Computed values

At the DFT (PBEsol) level, neutral Va_Sb in UAsSb in P4/nmm (24-atom cell) shows an average outward breathing displacement of the defect's nearest neighbours of -0.023 Å and a greatest distance moved by any host atom of 0.081 Å.

According to r²SCAN+rVV10, the (110) face of SrPb2F6 in Immm (10.1 Å film) has an E_vac − E_VBM of 6.74 eV.

At the OFR2 level, AlB2 in P-3m1 shows an electronic density of states near the Fermi level (within about 0.4 eV) of 0.121 states/eV per atom.

According to r2SCAN meta-GGA, Te_Sb in ordered AlAs0.5Sb0.5 in R-3m (1 in 13) has an a of 3.809 Å, a cell parameter along the c axis of 19.83 Å, a mean dopant–neighbour distance over the 6 closest atoms of 2.887 Å and a ΔV/V (per-atom volumes) of 0.255 %.

According to r2SCAN meta-GGA, Se_Nb in double perovskite Sr2AlNbO6 (1 in 4) has a net μ_spin per cell of 1 μ_B and a maximum local spin moment of 0.182 μ_B.

According to r2SCAN meta-GGA, the (100) face of RaCrS2 in P4/nmm (9.2 Å film) has a net spin moment of 1.00 μ_B/atom.

At the optB86b-vdW+SOC level, Mn5Ge in Cmmm shows a net spin moment of 0.51 μ_B/atom.

At the DFT (PBEsol) level, Mg_Zn (next to 6 Cu and 8 Zn) in Cu4Zn3 in I4/mmm (1 in 15) shows an electronic density of states near the Fermi level (within about 0.4 eV) of 0.264 states/eV per atom.

According to r2SCAN meta-GGA, NaNiSO4F in C2/c (remark: not the ground state) has an a of 6.581 Å, a cell length b of 8.524 Å and a cell parameter along the c axis of 7.079 Å.

According to PET-OMat-S (machine-learned potential), Fe3Co4PdB8 in P1 has a GH of 123.9 GPa, a Young's modulus (Voigt–Reuss–Hill average) of 322.5 GPa, an ω_max(Γ) of the simulation cell of 734.5 cm-1, a formation energy referenced to the P21/c phases of CoPdB2 and FeCoB2 of 12.86 meV atom⁻¹, a Poisson's ratio (Voigt–Reuss–Hill average) of 0.301 and an aggregate compressional wave velocity VP of 7.578 km/s.

At the DFT (PBEsol) level, Re_Mg in MgC2 in P42/mnm (1 in 16) shows a net μ_spin per cell of 1 μ_B.

At the DFT (PBEsol) level, Ti3MoNi2 in P4/mmm shows an electronic density of states near the Fermi level (within about 0.4 eV) of 1.077 states/eV per atom.

At the HSE06 hybrid DFT level, ordered ZnS0.25Te0.75 in Cm shows a computed maximum gap around the Fermi energy of 1.784 eV and a computed electronic gap between occupied and empty levels of 1.784 eV.

At the HSE06 hybrid DFT level, neutral Va_Se in Y8NSe3S3 in R-3m (30-atom cell, from the pure elements) (remark: doubtful: it includes the strain energy of another functional's geometry) shows a ΔEf of 4.19 eV.

According to mTASK, B substituting for C in HfTaCN in P3m1 (1 in 9) has an electronic density of states near the Fermi level (within about 0.4 eV) of 0.144 states/eV per atom.

At the r²SCAN+D3(BJ) level, Sb_Se (site 2 of 3) in Ba6SSe5 in C2/m (1 in 20) shows a net μ_spin per cell of 1 μ_B and a maximum local spin moment of 0.593 μ_B.

According to PBEsol+D3, neutral Va_In in LiCuIn2Se4 in I-42m (32-atom cell) (remark: doubtful) has a net μ_spin per cell of 0.163 μ_B and a maximum local spin moment of 0.012 μ_B.

At the PET-OMat-S (machine-learned potential) level, neutral Pt_Y in Y2Pt3AlSi4 in P-4m2 (30-atom cell, from the pure elements) shows a ΔEf of 3.11 eV.

At the DFT (PBEsol) level, CaCu3Si4O12 in Im-3 shows a maximum local spin moment of 0.623 μ_B, a Poisson's ratio (Voigt–Reuss–Hill average) of 0.230, an aggregate compressional wave velocity VP of 9.635 km/s, a vt (polycrystal) of 5.706 km/s and a Debye temperature ΘD from the average sound velocity of 927.1 K.

According to r2SCAN meta-GGA, CaGeO3 in C2/c has a computed smallest direct gap of 3.944 eV.

According to DFT (PBEsol), Hg2MgZnSe4 in I-4 has an average electron effective mass of 0.04 m_e.

At the r²SCAN+rVV10 level, Pb4SnSe5 in C2/m shows a computed smallest direct gap of 0.293 eV.

According to r²SCAN+D3(BJ), ordered In0.7Ga0.1Al0.2P0.6As0.4 in C2 has a reciprocal of the direction-averaged inverse hole effective mass of 0.194 m_e.

At the MS-PBEl level, W2Mo4C5Si in P3m1 shows an electronic density of states near the Fermi level (within about 0.4 eV) of 0.333 states/eV per atom.